DFT results

elementary step Ni(CH2CHCH2)2* + * → Ni(CH2CHCH2)* + CH2CHCH2* on Ni(111) by optB88-vdW//rev-vdW-DF2 (remark: the same calculation in rev-vdW-DF2 missed its lab check; close to its periodic image, so may depend on the cell's size; it probably has a faster way to split; DFT didn't follow the whole path) → activation barrier from the adsorbed reactant 0.27 eV, energy of the transition state relative to the gas-phase reactant -1.67 eV
the reaction cyclo[CH2CHCHCHCHCH]* → C6H6* + H* on Mo(111) by optB88-vdW//rev-vdW-DF2 (remark: the same calculation in rev-vdW-DF2 missed its lab check) → activation barrier from the adsorbed reactant 0.31 eV
the reaction cyclo[CCCHCHCHCH]* → CCHCHCHCHC* on Ru(10-15) by r²SCAN+rVV10//rev-vdW-DF2 (remark: the same calculation in rev-vdW-DF2 missed its lab check) → activation barrier from the adsorbed reactant 0.55 eV
reaction Ti(N(CH3)2)2(NH2)* → Ti(N(CH3)2)(NH2)* + N(CH3)2* on N/Ti-terminated TiN(100) by r²SCAN+rVV10//rev-vdW-DF2 (remark: the same calculation in rev-vdW-DF2 missed its lab check) → activation barrier from the adsorbed reactant 1.40 eV
reaction chd* → cyclo[CH2CHCHCHCHCH]* + H* on Ir(111) precovered with 11.6 F per nm², 1.03 nm² cell, chd: 1,3-cyclohexadiene by RPBE//rev-vdW-DF2 → activation barrier from the adsorbed reactant 0.52 eV, energy of the transition state less that on the clean surface, both relative to the gas 0.18 eV
Al(CH3)BrCl* dissociation to Al(CH3)Br* + Cl* on the Al3Sc(111) surface exposing both Al and Sc by RPBE//rev-vdW-DF2 → activation barrier from the adsorbed reactant 0.18 eV, energy of the transition state relative to the gas-phase reactant -0.73 eV
reaction Ti(N(CH3)2)(Cp)* → Ti(Cp)* + N(CH3)2* on Al-terminated γ-TiAl(110) by r²SCAN+rVV10//rev-vdW-DF2 (remark: the same calculation in rev-vdW-DF2 missed its lab check; the energy of spin polarization is rev-vdW-DF2's; the slab's lower magnetic state isn't used) → activation barrier from the adsorbed reactant 1.08 eV
decomposition of surface-bound AlHCl to surface-bound AlCl and hydrogen adatom on Rh(111) by RPBE//rev-vdW-DF2 (remark: a bond is so stretched that an adsorbate may be little more than its pieces) → activation barrier from the adsorbed reactant 0.03 eV